Calculated properties

## Y2CrSbO7 [Imma]
r2SCAN+U results
shear modulus: 112 GPa
Young's modulus E: 281 GPa

## Li3Ga14 [R3m]
r2SCAN+rVV10 results
shear modulus: 31 GPa
Young's modulus E: 78 GPa

## LiGa2AsSe2 [I-4m2]
r2SCAN+rVV10 results
shear modulus: 25 GPa
Young's modulus E: 65 GPa

## Fe6Ga [C2/m]
DFT (r2SCAN) results
shear modulus: 78 GPa
Young's modulus E: 203 GPa

## V2Mo2O11 [R-3m]
r2SCAN+rVV10 results
shear modulus: 32 GPa
Young's modulus E: 82 GPa

## Fe2Co3Ge [Cmmm]
DFT (r2SCAN) results
shear modulus: 105 GPa
Young's modulus E: 267 GPa

## Hf5BN4 [I4/m]
DFT (PBEsol) results
shear modulus: 179 GPa
Young's modulus E: 436 GPa

## Ti5ZnGa3 [P63/mcm]
DFT (r2SCAN) results
shear modulus: 79 GPa
Young's modulus E: 195 GPa